First-principles data

bare (110)-oriented copper surface, surface Cu atom (bonded to 7 Cu; level with the surface's top heavy atom; one of 12 alike); PBEsol ΔSCF on r2SCAN+rVV10 geometries; BE(Cu 2p3/2) relative to the Fermi edge with single-line experimental calibration: 932.36 eV; Cu 2p3/2 binding energy shift relative to the substrate peak: -0.45 eV